Calculated properties

1. a-SiO2 (4.1 Si-CH3/nm²), C atom (in C11H20O2; bonded to 4 C; one of 2 alike) of reacted 2,2,6,6-tetramethyl-3,5-heptanedione (enol) (turned into C12H23O2 (with CH3 from the slab, on Si)), surface concentration Γ = 0.34 nm⁻²: PBEsol ΔSCF on r2SCAN+rVV10 geometries (remark: not checked against measurements; one small patch, and a learned potential made the glass; other products may be lower) core-level C 1s binding-energy shift (relative to C bonded to 4 C in gaseous Hthd, 1.51, 1.53, 1.54 and 1.54 Å from its heavy neighbours) -1.27 eV
2. OH-terminated amorphous Al2O3 (7.2 OH nm⁻²), C atom (in C3H7Cl2Si; bonded to 3 H and C) of reacted Si(nPr)Cl3 (split into C3H7Cl2Si (on O) and Cl (with no bond to the surface)), surface concentration Γ = 0.90 nm⁻²: r2SCAN ΔSCF on r2SCAN+rVV10 geometries (remark: not checked against measurements; one small patch, and a learned potential made the glass; the surface is metastable, as it has a lower form; other products may be lower) core-level C 1s binding-energy shift (relative to C bonded to 3 H and C in gaseous Si(nPr)Cl3) -0.93 eV, initial-state part of the C 1s shift (relative to C bonded to 3 H and C in gaseous Si(nPr)Cl3) -0.36 eV, final-state (screening) part of the C 1s shift (relative to C bonded to 3 H and C in gaseous Si(nPr)Cl3) -0.57 eV